DFT-r2SCAN gives Ta9Nb2Tl (P4/nmm, No. 129) (non-spin-polarized) a calculated energy gap of 0.00 eV.